First-principles data

We ran HISS on a Si dangling bond (backed by two Si and one Ge) with added Cl near the interface of SiO2 on Si0.5Ge0.5(001) strained to Si (0.8 Å into the Si0.5Ge0.5 from interface 2) (remark: one site in one model; shallow levels aren't counted; a lower structure may be missing) and found that its stable charge across the gap of Si0.5Ge0.5 is 0.00 e.